DFT results

Cs3P2Br4Cl5 [P1] | r²SCAN | crystal density: 3.516 g/cc | mean nearest-neighbour distance: 2.635 Å | lattice parameter along the a axis: 7.522 Å | unit-cell parameter b: 7.563 Å | c: 9.151 Å | mean nearest-neighbor distance d_NN(Cl): 2.326 Å
TaWO4 [Cmmm], (100) surface, 14.0 Å film | PBEsol | mean nearest-neighbour distance: 1.973 Å | distance between the top and bottom atomic planes of the slab: 13.58 Å | shortest interatomic distance: 1.863 Å
Ni₃Al₄ [No. 12], Pd_Ni (next to 10 Al and 2 Ni), dopant: Pd, 8.33% | PBEsol | lattice parameter along the a axis: 8.663 Å | unit-cell parameter b: 3.296 Å | c: 6.165 Å | mean dopant-site bond length (CN = 12): 2.684 Å | volumetric strain based on volume per atom: 1.463 %
PtNiAl₂(100) surface [No. 139], 10.4-Å-thick slab | PBEsol | surface energy σ: 1.52 J/m2
FeSi-type manganese monosilicide(001) surface, 6.8-Å-thick slab | PBEsol | density of states within about 0.2 eV of the Fermi energy: 0.629 states/eV per atom | DOS spin polarization near E_F: -32.22 % | largest local spin magnetic moment μ_spin: 2.769 Bohr magnetons
ordered Si₀.₅Ge₀.₅(001) surface [No. 15], 5.6 Å slab, dangling bonds saturated with H | PBE | CBM depth below vacuum: 3.15 eV
Au₂TlGa₃ [No. 42] | PET-OMAD-S (machine-learned potential) (remark: doubtful: the cell and its end members may not have kept one structure) | ΔH_mix relative to AuTl₂ (I4/mcm) and AuGa₂ (I4/mcm): 34.21 meV/atom
ordered Na₀.₅Li₀.₅H [No. 123] | r²SCAN | ΔH_mix relative to LiH (Fm-3m) and NaH (Fm-3m): 58.80 meV/atom